{"compound": "BaCuAs", "space_group": "P-6m2", "method": "r2SCAN and r2SCAN+rVV10", "optical dielectric constant": 12.0, "ionic dielectric constant": 6.62, "refractive index": 3.47, "birefringence Δn": 0.684, "reflectance R (hν < E_g)": 0.305, "electronic polarisability [Å³ per formula unit]": 13.9}
{"compound": "Mn(H2SO4)2(HSO4)2", "space_group": "P21/c", "method": "r2SCAN+U+rVV10", "remark": "without LO-TO splitting", "highest optical phonon frequency at Γ [cm⁻¹]": 3164}